Calculated properties

| Crystal | Symmetry | System | Functional | Remark | Result |
|---|---|---|---|---|---|
| chalcopyrite zinc tin phosphide | - | (001) slab, terminated by half a plane of P, with ZnSn beneath | DFT (r2SCAN) | - | outer atoms move out from slab middle (P) 0.01 Å |
| Cu₂MgSiTeSe₃ | Cm | Al_Mg defect | r²SCAN with HSE06 band edges | - | transition level above valence band (+1/0) 1.51 eV; transition level below conduction band (+1/0) 0.27 eV |
| Y₃CuO₆ | P-1 | v_Y defect, site 2i at 0.39 0.47 0.73 | hybrid DFT (HSE06) | further charges may be stable | transition level above valence band (-1/-3) 1.85 eV; transition level below conduction band (-1/-3) 0.41 eV |
| Zn2Sn2AsP3 | C2 | O on As's site | r²SCAN with HSE06 band edges | - | transition level above valence band (+1/-1) 0.78 eV; transition level below conduction band (+1/-1) 0.61 eV |
| Ca₃Al₂Si₃O₁₂ | Ia-3d | v_Si defect | r²SCAN with HSE06 band edges | further charges may be stable | unpaired electrons (charge -2) 2; unpaired electrons (charge -3) 1; unpaired electrons (charge -4) 0.00 |
| BaIrP | P2₁3 | (100) slab, Ir-terminated, with Ba beneath | DFT (r2SCAN) | - | work function 2.28 eV |
| MgRhTeO₆ | P-31c | (10-10) slab, terminated by TeO₂ (out of RhTeO₄), with RhO₂ (out of RhTeO₄) and Mg₂O₄ beneath | DFT (r2SCAN) | - | moment within spheres of topmost atoms (Rh) 0.52 μB |
| Ti₃Mn₃SiAs₂ | P-62m | (10-10) slab, Ti-terminated, with As beneath | DFT (r2SCAN) | - | work function 3.85 eV |
| Ba₄Bi₂O | I4mm | Biᵢ defect | r²SCAN+rVV10 with HSE06 band edges | further charges may be stable | unpaired electrons (charge +3) 0.00; unpaired electrons (charge +1) 0.00; unpaired electrons (charge 0) 1; unpaired electrons (charge -1) 0.00 |
| Ba₃Hf₂O₇ | I4/mmm | F_O defect, site 4e at 0 0 0.31 | r²SCAN with HSE06 band edges | - | transition level above valence band (+1/0) 5.18 eV; transition level below conduction band (+1/0) 0.01 eV |
| KS₆Br | P-1 | - | r²SCAN+rVV10 | - | layer electron affinity 3.51 eV; layer thickness between outermost nuclei 8.69 Å; layer spacing in the crystal 11.54 Å; shortest contact between layers 3.54 Å |
| DyPS4 | I41/acd | Ni on Dy's site, site 8a at 0 0.25 0.38 | r²SCAN with HSE06 band edges | - | unpaired electrons outside 4f shells (charge +2) 1; unpaired electrons outside 4f shells (charge 0) 1; unpaired electrons outside 4f shells (charge -1) 2; unpaired electrons outside 4f shells (charge -2) 1 |
| Mg₂Pt₃O₈ | C2/m | C_O defect, site 4i at 0.1 0 0.36, in equilibrium with the phases into which the crystal would decompose | r²SCAN with HSE06 band edges | further charges may be stable | formation energy with Fermi level at valence band top (charge 0) 7.46 eV; formation energy with Fermi level at valence band top (charge -1) 9.50 eV; formation energy with Fermi level at valence band top (charge -2) 12.54 eV |
| La3CuGeS7 | P63 | La on Ge's site | r²SCAN with HSE06 band edges | - | transition level above valence band (+1/-1) 0.58 eV; transition level below conduction band (+1/-1) 2.13 eV |
| HfTiAs₂ | P6₃mc | (10-11) slab, As-terminated, with Hf and As beneath | DFT (r2SCAN) | - | work function 4.23 eV |
| paracostibite (cobalt antimony sulfide) | - | (010) slab, Sb-terminated, with Co beneath | DFT (r2SCAN) | - | theoretical gap at face 0.28 eV |